DFT results

* monoclinic intermetallic CuAl [C2/m], antisite mixing between the sublattices, long-range order parameter S = 0.76, with 1 fully ordered and 0 fully disordered, static lattice, directionally averaged: LDA + Kubo-Greenwood on PBEsol geometries (remark: not checked against measurements) ρ_res 24.0 uOhm cm
* cubic scandium trialuminide [Pm3̄m], randomly distributed Al_Sc substitutional defects, 2.9 defects per 100 lattice sites, i.e. 12% of the Sc sublattice, static lattice, directionally averaged: LDA + Kubo-Greenwood on PBEsol geometries (remark: not checked against measurements) ρ_res 31.3 uOhm cm, residual electrical resistivity normalized by defect concentration 11 μΩ cm per % of sites
* cubic iridium [Fm3̄m], randomly distributed N interstitials, c = 2.9/100 per lattice site, no phonons, direction-averaged: r²SCAN + Kubo-Greenwood on PBEsol geometries (remark: not checked against measurements) ρ_res 12.5 uOhm cm, residual electrical resistivity normalized by defect concentration 4.3 μΩ cm per % of sites
* cubic intermetallic Al₂Sc [Fd3̄m], Sc lattice sites left vacant at random, 5.9 defects per 100 lattice sites, i.e. 18% of the Sc sublattice, static lattice, directionally averaged: PBEsol + Kubo-Greenwood (remark: not checked against measurements) ρ_res 92.9 uOhm cm, residual electrical resistivity normalized by defect concentration 16 μΩ cm per % of sites
* MoSi2 [I4/mmm], randomly placed interstitial O atoms, 3.2 per 100 lattice sites, atoms at rest, averaged over directions: r²SCAN + Kubo-Greenwood on PBEsol geometries (remark: not checked against measurements; over 15% unsure, as the sampled cells differ; the extrapolation to zero broadening is over 20% unsure; the cells have too few levels near the Fermi level for a sure extrapolation; the host has few or slow carriers, so it may be off severalfold) ρ_res 163 uOhm cm, residual electrical resistivity normalized by defect concentration 51 μΩ cm per % of sites
* a-W₄₈Si₁₂N₄₀, melt-quenched, frozen ions: PBEsol + Kubo-Greenwood (remark: the same calculation in r2SCAN missed its lab check on glasses; a learned potential made the glass) electrical resistivity in the T → 0 limit 245 uOhm cm
* WSi2 [I4/mmm], randomly placed B atoms on Si sites, 12.2 per 100 lattice sites, or 18% of the Si sites, atoms at rest, averaged over directions: LDA + Kubo-Greenwood on PBEsol geometries (remark: not checked against measurements; the extrapolation to zero broadening is over 20% unsure; the host has few or slow carriers, so it may be off severalfold) ρ_res 43.6 uOhm cm, residual electrical resistivity normalized by defect concentration 3.6 μΩ cm per % of sites
* orthorhombic titanium disilicide [Fddd], randomly distributed O interstitials, c = 11.9/100 per lattice site, no phonons, direction-averaged: LDA + Kubo-Greenwood on PBEsol geometries (remark: not checked against measurements; the interstitials may not be on their most stable site; another site could change it twofold or more; not fully relaxed) ρ_res 216 uOhm cm, residual electrical resistivity normalized by defect concentration 18 μΩ cm per % of sites
* cubic titanium carbide [Fm3̄m], randomly distributed Si_Ti substitutional defects, 12.0 defects per 100 lattice sites, i.e. 24% of the Ti sublattice, static lattice, directionally averaged: LDA + Kubo-Greenwood on PBEsol geometries (remark: not checked against measurements; the extrapolation to zero broadening is over 20% unsure; may be somewhat high, as the method gives the perfect crystal a resistivity too) ρ_res 45.1 uOhm cm, residual electrical resistivity normalized by defect concentration 3.8 μΩ cm per % of sites
* hexagonal titanium [P6₃/mmc], randomly distributed C interstitials, c = 6.2/100 per lattice site, no phonons, direction-averaged: r²SCAN + Kubo-Greenwood on PBEsol geometries (remark: not checked against measurements) ρ_res 88.2 uOhm cm, residual electrical resistivity normalized by defect concentration 14 μΩ cm per % of sites
* a-Ru₄₅Ta₃₀C₂₅, melt-quenched, frozen ions: r²SCAN + Kubo-Greenwood on PBEsol geometries (remark: this method missed its lab check on glasses; a learned potential made the glass) electrical resistivity in the T → 0 limit 189 uOhm cm
* IrAl [Pm-3m], randomly placed Al vacancies, 6.1 per 100 lattice sites, or 12% of the Al sites, atoms at rest, averaged over directions: r²SCAN + Kubo-Greenwood on PBEsol geometries (remark: not checked against measurements; over 15% unsure, as the sampled cells differ; spin-orbit coupling, which is left out, would probably raise it) ρ_res 19.6 uOhm cm, residual electrical resistivity normalized by defect concentration 3.2 μΩ cm per % of sites